Simulation summary

monoclinic Y2Si2Se7 (C2/m, No. 12) by PBEsol (remark: without LO-TO splitting) => maximum zone-center phonon frequency (no LO-TO splitting) 422 cm^-1
orthorhombic VW2MoSi8 (Pmmm, No. 47) by PET-OMat-S (machine-learned potential) => lowest optical phonon frequency at Γ (imaginary shown as negative) 139.4 cm^-1
monoclinic Rb2BiSbO4 (C2, No. 5), under uniaxial strain of -1.5% in the [100] direction by r2SCAN+SOC => calculated minimum direct band gap 2.253 eV
alpha-Sr2VO4 (I4/mmm), +0.8% biaxial strain in the (100) plane by r2SCAN => electronic density of states near the Fermi level (within about 0.2 eV) 0.278 states/eV per atom, degree of spin polarisation around EF 97.59 %, maximum atom-resolved spin moment 0.858 μ_B, total energy per atom referenced to zero strain 1.450 meV/atom, average of the two in-plane principal stresses (tension taken as positive) 2.187 GPa